Computed values

DD-r2SCANH with spin-orbit coupling run on BGaP₂ [I4̄2d] finished: computed band gap E_g = 1.65 eV
r2SCAN+rVV10 run on GaMg₂N₄P [Pc] finished: computed band gap E_g = 3.99 eV
HSEsol run on Ag18MnN6Se5O18 [P1] finished: computed band gap E_g = 0.73 eV
HSE run on Ho₃NZn [Pnma] (remark: 4f levels left out) finished: computed band gap E_g = 0.00 eV